Calculated properties

Task: estimate the r2SCAN result for a film with its surfaces parallel to the (100) planes of RuCo2 (~9 Å slab cut parallel to the {10-12} planes of the hexagonal parent structure).
Answer: DOS within ~0.2 eV of EF 1.168 states/eV per atom, spin polarization around the Fermi energy -14.90 % and largest atomic spin magnetic moment 2.016 μB

Q: What does PBE give for the (0 0 1) facet of molybdenum tetraphosphide (C2/c, monoclinic) (11.0 Å thick film)?
A: The DOS within ~0.2 eV of EF is 0.323 states/eV per atom.

Q: What does PBEsol give for Ni2Au3Al3 (P4mm)?
A: The DOS within ~0.2 eV of EF is 0.379 states/eV per atom.

Task: estimate the LDA result for a film with its surfaces parallel to the (11-20) planes of CoNiGeSi3 (thickness ≈ 8 Å, Pt substituted for the outermost Co).
Answer: DOS within ~0.2 eV of EF 0.206 states/eV per atom

Task: estimate the revPBE result for the (0 0 1) facet of CoWP (Pnma, orthorhombic) (13.4 Å thick film).
Answer: DOS within ~0.2 eV of EF 0.670 states/eV per atom

Task: estimate the r2SCAN result for SrPd2Ge2 (I4/mmm, tetragonal).
Answer: DOS within ~0.2 eV of EF 0.524 states/eV per atom

Q: What does rev-vdW-DF2 give for a 2D sheet of ZrMoSe2Te2 (Pm, monoclinic) (1-layer slab)?
A: The DOS within ~0.2 eV of EF is 0.493 states/eV per atom.

Task: estimate the PBE result for a film with its surfaces parallel to the (001) planes of indium(III) arsenide (~14 Å thick).
Answer: DOS within ~0.2 eV of EF 0.643 states/eV per atom

Q: What does PBEsol give for the (1 1 0) facet of Pd2GeSi (P4/mmm, tetragonal) (4.3 Å thick film) (remark: doubtful)?
A: The DOS within ~0.2 eV of EF is 0.435 states/eV per atom.

Q: What does BLYP give for the (010) surface of Nb2SC (Imm2) (7.9 Å film)?
A: The DOS within ~0.2 eV of EF is 0.693 states/eV per atom.

Task: estimate the r2SCAN result for the (100) surface of LaPd2Ge2 (I4/mmm) (6.5 Å film).
Answer: DOS within ~0.2 eV of EF 0.817 states/eV per atom

Task: estimate the PBE result for the (0001) facet of 4H hexagonal elemental silver (4.7 Å thick film) (remark: doubtful).
Answer: DOS within ~0.2 eV of EF 0.286 states/eV per atom

Q: What does PBE give for the (1 0 1) facet of HfWO4 (P4/mmm, tetragonal) (11.5 Å thick film)?
A: The DOS within ~0.2 eV of EF is 0.555 states/eV per atom.

Q: What does r2SCAN+D3(BJ) give for LiHg3 (P6_3/mmc, hexagonal)?
A: The DOS within ~0.2 eV of EF is 0.282 states/eV per atom.

Task: estimate the PBE result for a film with its surfaces parallel to the (0001) planes of Mg3Au (thickness ≈ 8 Å, Sc substituted for the outermost Mg).
Answer: DOS within ~0.2 eV of EF 0.673 states/eV per atom

Task: estimate the PW91 result for the (311) surface of Al (Fm-3m) (10.9 Å film).
Answer: DOS within ~0.2 eV of EF 0.441 states/eV per atom

Task: estimate the PBEsol result for the (111) surface of Ni (Fm-3m) (5.9 Å film).
Answer: DOS within ~0.2 eV of EF 1.793 states/eV per atom, spin polarization around the Fermi energy -82.71 % and largest atomic spin magnetic moment 0.737 μB

Task: estimate the PBEsol result for the (010) surface of orthorhombic PtSi (Pnma) (7.2 Å film).
Answer: DOS within ~0.2 eV of EF 0.373 states/eV per atom

Q: What does PBE+SOC give for the (1 1 0) facet of B1 indium(III) phosphide (9.8 Å thick film)?
A: The DOS within ~0.2 eV of EF is 0.533 states/eV per atom.

Task: estimate the PBEsol result for the (1 1 0) facet of Hf2RuNi (P4/mmm, tetragonal) (9.1 Å thick film).
Answer: DOS within ~0.2 eV of EF 0.827 states/eV per atom

Q: What does PBEsol give for the (11-20) facet of YSc (P-6m2, hexagonal) (5.2 Å thick film)?
A: The DOS within ~0.2 eV of EF is 2.184 states/eV per atom.

Q: What does PBEsol give for the (110) surface of VPtSi (F-43m) (4.1 Å film) (remark: doubtful)?
A: The DOS within ~0.2 eV of EF is 0.486 states/eV per atom and the spin polarization around the Fermi energy is 29.89 %.

Task: estimate the LDA result for the (1 0 0) facet of WTi5C6 (C2/m, monoclinic) (6.4 Å thick film) (remark: doubtful).
Answer: DOS within ~0.2 eV of EF 0.343 states/eV per atom

Q: What does PBE+D3(BJ) give for Cu3Al2 (C2/m, monoclinic)?
A: The DOS within ~0.2 eV of EF is 0.223 states/eV per atom.